{"formula": "Si", "case": "chromium interstitial defect (Cr_i), charge +1, spin 5/2, about Td symmetry, nucleus: Si with 4 Si at 2.33 to 2.42 Å and 1 Cr at 2.47 Å, 2.47 Å from the atom with the most spin, mean of 4 alike", "xc": "r2SCAN on HSE06 geometries", "remark": "the isotropic part lacks core polarization", "isotropic part of the ²⁹Si hyperfine tensor [MHz]": 6.55, "²⁹Si dipolar hyperfine coupling T (A∥ = a_iso + 2T) [MHz]": 0.92}
{"formula": "4H-SiC", "sg": "P63mc", "case": "F on C's site next to interstitial O, 4H polytype, charge 0, spin 1/2, on the quasi-cubic site of C, about Cs symmetry, nucleus: Si with 4 C at 1.87 to 1.90 Å, 3.06 Å from the atom with the most spin", "xc": "DD-PBE0 on HSE06 geometries", "remark": "probably depends on the cell's size; the isotropic part lacks core polarization", "isotropic part of the ²⁹Si hyperfine tensor [MHz]": -24.0, "²⁹Si dipolar hyperfine coupling T (A∥ = a_iso + 2T) [MHz]": -1.88}
{"formula": "beta-Si3N4", "sg": "P63/m", "case": "P on Si's site next to P on Si's site, charge +1, spin 1/2, about C1 symmetry, nucleus: Si with 4 N at 1.72 to 1.75 Å, 5.99 Å from the atom with the most spin", "xc": "PBEsol on HSE06 geometries", "remark": "this charge is never the stable one; the isotropic part lacks core polarization", "isotropic part of the ²⁹Si hyperfine tensor [MHz]": -30.2, "²⁹Si dipolar hyperfine coupling T (A∥ = a_iso + 2T) [MHz]": -1.65}
{"formula": "alpha-quartz SiO2", "case": "gold-for-silicon substitution (Au_Si), charge 0, spin 1/2, about C1 symmetry, nucleus: Si with 4 O at 1.60 to 1.65 Å, 4.81 Å from the atom with the most spin", "xc": "r2SCAN on HSE06 geometries", "remark": "the isotropic part lacks core polarization", "isotropic part of the ²⁹Si hyperfine tensor [MHz]": 13.7, "²⁹Si dipolar hyperfine coupling T (A∥ = a_iso + 2T) [MHz]": -0.31}